First-principles data

Task: estimate the DFT-LDA result for V_Se^0 (site 1 of 3) in Ga8S4Se3Te in Pm (supercell of 32 atoms).
Answer: computed widest gap in the density of states around E_F 0.279 eV and computed energy gap between occupied and unoccupied states 0.279 eV